Calculated properties

Formula  Symmetry  Case  Method  Remark  Summed spin population Σρ(Hf) [electrons]  Summed spin population Σρ(Mg) [electrons]  Summed spin population Σρ(O) [electrons]  Summed spin population Σρ(Sn) [electrons]
monoclinic HfO2  P21/c  Mg on Hf's site next to Sn on Hf's site, charge -1, spin 1/2, about C1 symmetry  DD-PBE0 on HSE06 geometries  this charge is never the stable one  -0.02  0.00  1.03  -0.01